Computed values

wurtzite aluminum nitride (P6₃mc), under biaxial strain of +1% in the (10-10) plane, other dimensions fixed / MS2 / direction-averaged hole mass m_h (harmonic mean): 0.637 m0
rhombohedral MoK₂Cl₃Br₃ (R3m) / DFT-PBE / cell parameter a: 7.326 angstrom / length of lattice vector c: 17.75 angstrom / density: 3.141 g/cm^3 / mean distance to the closest neighbouring atom: 2.719 angstrom / shortest K–X distance (X in the first shell): 3.613 angstrom / longest K bond length in the first coordination shell: 3.668 angstrom
MgZnO2 (Pm) / GLLB-SC / m_e*: 0.36 m0
hexagonal Sc₅GaN₆ (P-6m2) / DFT (LDA) / theoretical band gap: 0.91 eV
rhombohedral BiSb₃Se₃Te₃ (R3m), -0.8% [100] uniaxial strain / PBE+D3 / E_strain: 0.340 meV/atom / uniaxial stress (tension positive): -0.440 GPa
In5Bi3 (R3m) / DFT-PBE / mean atomic volume: 30.6 Å³/atom
trigonal ordered In₀.₅Ga₀.₅P (P3m1), under biaxial strain of +3% in the (0001) plane / HSE06@PBE / theoretical lowest direct band-gap energy E_dir: 1.014 eV; vs lab value: unstrained In0.5Ga0.5P (alloy, F-43m): band gap = 1.9 eV (298 K, direct, random alloy (disordered Ga/In))
trigonal Mo₃WS₇Se (P3m1), under biaxial strain of -1% in the (0001) plane / GFN1-xTB (tight binding) (remark: doubtful: it relaxed to a cell whose proportions differ from the given one's by over 8%) / direction-averaged hole mass m_h (harmonic mean): 0.851 m0 / E_strain: 2.236 meV/atom / average in-plane stress (tensile positive): -2.036 GPa